Computed values

crystal	space group	theory	computed bandgap [eV]
trigonal SbSe	P-3m1	rev-vdW-DF2	0.00
trigonal AsBiGeO6	P312	HSE06 hybrid DFT	4.02